Simulation summary

[PBEsol ΔSCF on r2SCAN+rVV10 geometries] clean Rh(111) surface, Si atom (bonded to 3 Rh of the surface) of intact adsorbed SiH2, surface coverage 1.01 nm⁻² (remark: its lab check passed, but had no case like this; partly dissociated, with a bond stretched by over 18%; at best metastable, as a reacted form is lower): binding energy of the Si 2p3/2 photoemission line (zero at the Fermi level, calibrated using one measured line) = 99.20 eV